DFT results

compound	space group	case	method	remark	result
Ru4Al3B2	P4/mmm	neutral Al vacancy (next to 2 Al, 4 B and 8 Ru), 36-atom cell	HSE	-	electronic DOS in a window of about ±0.4 eV centered on the Fermi energy 0.253 states/eV per atom
Nb2CN	Cmc2_1	-	DFT-LDA	-	electronic DOS in a window of about ±0.4 eV centered on the Fermi energy 0.532 states/eV per atom
Ta14WMo	P4/mmm	neutral interstitial O atom, 32-site supercell	r²SCAN	-	electronic DOS in a window of about ±0.4 eV centered on the Fermi energy 1.026 states/eV per atom
W4MoO12	I4/mmm	Ta substituting for W, 1 in 8	HSE	doubtful: the cells may differ in a second way, such as a distortion that only some of them made, so their differences needn't come from the stated change	electronic DOS in a window of about ±0.4 eV centered on the Fermi energy 0.115 states/eV per atom; spin polarization near the Fermi level 3.27 %; net magnetic moment of the simulation cell (spin only) 3.766 Bohr magnetons; maximum atom-resolved spin moment 0.838 Bohr magnetons
Ni8N	Fm-3m	-	HSE	doubtful: the cells may be in different spin or electronic states, so their differences needn't come from the stated change	electronic DOS in a window of about ±0.4 eV centered on the Fermi energy 0.407 states/eV per atom; spin polarization near the Fermi level -68.88 %; maximum atom-resolved spin moment 0.801 Bohr magnetons
Cu2TaNb3Sb6	Fmm2	-	r²SCAN	-	electronic DOS in a window of about ±0.4 eV centered on the Fermi energy 0.539 states/eV per atom; formation energy referenced to the P-4m2 phases of CuNb2Sb3 and CuTa2Sb3 -0.953 meV per atom
Ti2MnPt2PdAl2	P-4m2	neutral Al-on-Ti antisite defect, 32-site supercell	r²SCAN	-	electronic DOS in a window of about ±0.4 eV centered on the Fermi energy 0.467 states/eV per atom
Ti2WTa2C5	R3m	neutral C interstitial, 40-atom cell	r²SCAN	-	electronic DOS in a window of about ±0.4 eV centered on the Fermi energy 0.240 states/eV per atom
Y3Zn2Ga	P-3m1	neutral Ga vacancy defect, 36-site supercell	GGA-PBEsol	-	electronic DOS in a window of about ±0.4 eV centered on the Fermi energy 0.845 states/eV per atom
FeNiSnO4	Imma	-	GGA-PBEsol	-	electronic DOS in a window of about ±0.4 eV centered on the Fermi energy 0.602 states/eV per atom; spin polarization near the Fermi level -37.26 %; maximum atom-resolved spin moment 3.271 Bohr magnetons
Cs2TaClBr5	I4mm	Te-on-Cl substitution, substituted fraction x = 1/4	GGA-PBEsol	-	electronic DOS in a window of about ±0.4 eV centered on the Fermi energy 0.668 states/eV per atom
Hf5Ga2C3	C2/m	B-on-C substitution (site 2 of 2), substituted fraction x = 1/9	r²SCAN	-	electronic DOS in a window of about ±0.4 eV centered on the Fermi energy 0.262 states/eV per atom
RuPt2	I4/mmm	neutral Ru vacancy, 27-atom cell	EV93	-	electronic DOS in a window of about ±0.4 eV centered on the Fermi energy 1.262 states/eV per atom
BaRu2BP	I4mm	neutral interstitial O atom, 25-site supercell	r²SCAN	-	electronic DOS in a window of about ±0.4 eV centered on the Fermi energy 0.281 states/eV per atom
Sc3RuGa2Al3	P31m	neutral interstitial H atom, 27-site supercell	GGA-PBEsol	-	electronic DOS in a window of about ±0.4 eV centered on the Fermi energy 0.476 states/eV per atom
MgTi4S8	R-3m	P-on-S substitution (3-fold site), substituted fraction x = 1/32	HSE03	-	electronic DOS in a window of about ±0.4 eV centered on the Fermi energy 0.344 states/eV per atom
Ag5In2Sn	Pmmm	Zn-on-In substitution, x_Zn = 25%	GGA-PBEsol	-	electronic DOS in a window of about ±0.4 eV centered on the Fermi energy 0.310 states/eV per atom
MgTa3Fe8	P3m1	neutral Fe vacancy defect (site 2 of 4), 36-site supercell	r2SCAN+rVV10	-	electronic DOS in a window of about ±0.4 eV centered on the Fermi energy 0.734 states/eV per atom; spin polarization near the Fermi level 6.57 %; net magnetic moment of the simulation cell (spin only) 45.22 Bohr magnetons; maximum atom-resolved spin moment 2.641 Bohr magnetons
CaCoNiGe2	I-4m2	neutral Ge interstitial, 25-atom cell	DFT-LDA	-	electronic DOS in a window of about ±0.4 eV centered on the Fermi energy 0.669 states/eV per atom; net magnetic moment of the simulation cell (spin only) 0.078 Bohr magnetons; maximum atom-resolved spin moment 0.022 Bohr magnetons
NiPd2Si4	C2/m	-	revTPSS	-	electronic DOS in a window of about ±0.4 eV centered on the Fermi energy 0.315 states/eV per atom
niobium monoboride	Fm-3m	-	r²SCAN	-	electronic DOS in a window of about ±0.4 eV centered on the Fermi energy 0.208 states/eV per atom
SrScSb	I4/mmm	-	rev-vdW-DF2	-	electronic DOS in a window of about ±0.4 eV centered on the Fermi energy 1.127 states/eV per atom
NbNi2Al3	P4/mmm	neutral Nb vacancy defect, 24-site supercell	TM	-	electronic DOS in a window of about ±0.4 eV centered on the Fermi energy 0.476 states/eV per atom
CoNi3GeSi3	R3	-	HSE	-	electronic DOS in a window of about ±0.4 eV centered on the Fermi energy 0.217 states/eV per atom
Ba2InGa7	P-4m2	-	GGA-PBEsol	-	electronic DOS in a window of about ±0.4 eV centered on the Fermi energy 0.285 states/eV per atom
Ni3AgAl4	P4/mmm	neutral Ni-on-Ag antisite defect, 32-site supercell	BEEF-vdW	-	electronic DOS in a window of about ±0.4 eV centered on the Fermi energy 0.384 states/eV per atom
TaNbIn	I4mm	neutral Ta vacancy, 27-atom cell	HSE	-	electronic DOS in a window of about ±0.4 eV centered on the Fermi energy 0.563 states/eV per atom
MgLaCuGa	F-43m	Pb-on-Mg substitution, substituted fraction x = 1/8	HSE	-	electronic DOS in a window of about ±0.4 eV centered on the Fermi energy 0.368 states/eV per atom
Ti6Ge2Pt	P-62m	-	HISS	-	electronic DOS in a window of about ±0.4 eV centered on the Fermi energy 0.607 states/eV per atom
ZrNb3C2N2	P4/mmm	Pb-on-Zr substitution, substituted fraction x = 1/4	GGA-PBEsol	-	electronic DOS in a window of about ±0.4 eV centered on the Fermi energy 0.373 states/eV per atom
Mg4CuO5	I4/mmm	Au substituting for Cu, 1 in 5	GGA-PBEsol	-	electronic DOS in a window of about ±0.4 eV centered on the Fermi energy 0.208 states/eV per atom; spin polarization near the Fermi level -6.47 %; net magnetic moment of the simulation cell (spin only) 0.737 Bohr magnetons; maximum atom-resolved spin moment 0.128 Bohr magnetons
Mg2Rh5GaB2	P4/mbm	In substituting for Ga, 1 in 4	r2SCAN+SOC	-	electronic DOS in a window of about ±0.4 eV centered on the Fermi energy 0.269 states/eV per atom